First-principles data

Task: estimate the WC result for SnGe5Pb2 in R3m.
Answer: ΔE$_f$ 0.20 eV per atom

Q: What does LDA give for ordered CdGe$_{0.5}$Si$_{0.5}$As$_2$ in I$\bar{4}$2m, #121?
A: The ΔE$_f$ is 0.00 eV per atom.

Task: estimate the HSE06 result for Rb$_2$NbCl$_6$ in Fm$\bar{3}$m, #225 (remark: doubtful: it includes the strain energy of another functional's geometry).
Answer: ΔE$_f$ -1.71 eV per atom
In the lab, Rb2NbCl6 (Fm-3m) shows a formation enthalpy of -1619 kJ/mol.

Task: estimate the SevenNet-0 (machine-learned potential) result for Pt$_2$Zn$_2$Ga in P$\bar{3}$m1, #164.
Answer: ΔE$_f$ -0.54 eV per atom